Simulation summary

1. diamond (carbon), B$_\text{C}$-O$_\text{C}$ complex, charge -2, spin 1/2, about C1 symmetry, nucleus: C with 4 C at 1.53 to 1.55 Å, 2.33 Å from the atom with the most spin, the lower in isotropic coupling's size of 2 such: PBEsol on HSE06 geometries isotropic ¹³C hyperfine coupling constant 33.7 MHz, anisotropic ¹³C HFC A$_{aniso}$ (A∥ = A$_{iso}$ + 2A_aniso) 2.53 MHz, N↑ − N↓ in the atom's Voronoi cell 0.026 electrons
2. α-alumina, C$_\text{Al}$-Mg$_\text{Al}$ complex, charge +1, spin 1/2, about C1 symmetry, nucleus: C with 3 O at 1.29 to 1.30 Å, part of the defect, 2.85 Å from the atom with the most spin: r2SCAN on HSE06 geometries (remark: in a test radical the isotropic part was over 25% off the all-electron value) isotropic ¹³C hyperfine coupling constant 0.04 MHz, anisotropic ¹³C HFC A$_{aniso}$ (A∥ = A$_{iso}$ + 2A_aniso) 0.78 MHz
3. 4H-SiC [P63mc], Be on Si's site next to Ge on Si's site, 4H polytype, charge -1, spin 1/2, on the hexagonal site of Si and the hexagonal site of Si, about C1 symmetry, nucleus: C with 4 Si at 1.88 to 1.90 Å, 2.97 Å from the atom with the most spin, mean of 2 alike: PBEsol on HSE06 geometries isotropic ¹³C hyperfine coupling constant 7.25 MHz, anisotropic ¹³C HFC A$_{aniso}$ (A∥ = A$_{iso}$ + 2A_aniso) 4.10 MHz, N↑ − N↓ in the atom's Voronoi cell 0.038 electrons